Computed values

MoZn₃ (space group I4/mmm, tetragonal), spin-orbit: if heavy | isotropic Eliashberg theory in r2SCAN | superconducting temperature by isotropic Eliashberg theory in r2SCAN, with any correction for spin-orbit coupling 0.5 K
BaSrY₄O₈ (space group Pmc2₁, orthorhombic) | a fit to the RPA's screening (on r2SCAN's bands) | inverse range of the screening 1.41 Å⁻¹
Ce₃GeTe₂ (space group C2/m, monoclinic) | r2SCAN meta-GGA | density 6.42 g/cm³ | energy above competing phases -22 meV/atom | cohesive energy 4.93 eV/atom | states at Fermi level 0.49 per eV per atom
orthorhombic NH₄MnF₃ perovskite | Meep, on r2SCAN+U with the gap of HSE06 | wire-grid extinction ratio at 193 nm 0.3 dB | wire-grid transmittance at 193 nm 95 %